Computed values

[ωB97X-D3(BJ)] gaseous BCl2(OSiMe3), name: dichloro(trimethylsiloxy)borane: shortest B–Cl bond length (central atom to ligand) = 1.761 angstrom, center-to-ligand d_max(B–Cl) = 1.774 angstrom, d(B–O) = 1.324 angstrom, θ_Cl-B-Cl = 117 °, smallest Cl–B–O bond angle = 120 °, largest angle subtended at B by Cl and O = 122 °
[r2SCAN+rVV10] freestanding rutile-type TiO2 (P42/mnm) nanosheet with (101) faces and a thickness of 4 cation layers, clean surface (remark: not checked against measurements): mean cation q_Bader (cation layer 1 from the surface, two-face average) = 2.29 e, mean cation q_Bader (cation layer 2 from the surface, two-face average) = 2.35 e